Calculated properties

crystal & symmetry & system & method & remark & DOS within ~0.4 eV of EF [states/eV per atom] \\
\hline
titanium ruthenium iridium oxide (TiRu2IrO8) & P2/m, no. 10 & - & RPBE & - & 0.596 \\
Al2Cr2MoNbC2 & P3m1, no. 156 & neutral C vacancy (next to 3 Cr and 3 Mo), 32-atom cell & PBEsol & doubtful: the average over energy may be far from the value at the Fermi level itself, and can even change the other way & 0.600 \\